Calculated properties

MgLu4Pd2Zn [R-3m] (-1.2% biaxial strain in the (0001) plane) was studied in PBE, where its lattice parameter along the a axis equals 4.897 Å, its c equals 24.62 Å, its mass density equals 9.764 g/cm3, its average nearest-neighbor distance equals 2.960 Å, its smallest first-neighbour distance of magnesium equals 3.052 Å and its d_max from Mg to its first coordination shell equals 3.408 Å. monoclinic Rh4FeHo8B12 [C2/m, #12] was studied in PBE, where its lattice parameter along the a axis equals 27.98 Å, its b-axis lattice constant equals 3.604 Å, its c equals 7.221 Å and its angle β between the conventional lattice vectors a and c equals 103.9 °. Within LAK, tetragonal La2CH2 [I-4m2, #119] (under an applied pressure of 8 GPa) is found to have a mean atomic volume of 21.7 Å³/atom. A 2D sheet of In6Se5S (+2.4% equibiaxial in-plane strain) was studied in PET-MAD-S 1.6 (machine-learned potential), where its E_strained − E_unstrained equals 8.320 meV atom⁻¹ and its average in-plane stress σ_2D (+ tensile, − compressive) equals 1.512 N/m. CsTiCl3 [P63/mmc] (-1.5% biaxial strain in the (0001) plane) was studied in PBE, where its lattice parameter along the a axis equals 7.527 Å, its c equals 5.690 Å, its mass density equals 3.416 g/cm3, its average nearest-neighbor distance equals 2.743 Å, its smallest first-neighbour distance of cesium equals 3.638 Å and its d_max from Cs to its first coordination shell equals 3.765 Å. cubic lead fluoride [Fm-3m, #225] (under biaxial strain of +3% in the (111) plane) was studied in LAK, where its E_strained − E_unstrained equals 8.593 meV atom⁻¹ and its average in-plane stress (tensile positive) equals 2.762 GPa. La2AlAs3 [P-6m2] (at 2 GPa) was studied in PBE, where its mean atomic volume equals 25.9 Å³/atom. Within r2SCAN, NiAs-type NiBi [P63/mmc] (+2% uniaxial strain along [0001], other dimensions held) is found to have a lowest Γ-point phonon frequency excluding acoustic modes (imaginary reported as negative) of 89.25 cm⁻¹. HfTe2 [P-3m1] was studied in rev-vdW-DF2, where its mean atomic volume equals 31.1 Å³/atom. Within PBEsol, monoclinic MoW2GeSi5 [Cm, #8] (under biaxial strain of +2% in the (001) plane) is found to have a density of states N(E) averaged over approximately E_F ± 0.2 eV of 0.123 states/eV per atom, an E_strained − E_unstrained of 17.90 meV atom⁻¹ and an average in-plane stress (tensile positive) of 10.05 GPa. Within LDA, trigonal MnLu2GeTe5 [P3m1, #156] is found to have a magnetic moment of 0.55 μ_B/atom. Within PBEsol, monoclinic PdPt3GeSi3 [Pm, #6] (under biaxial strain of +0.5% in the (010) plane) is found to have a mean atomic volume of 15.2 Å³/atom.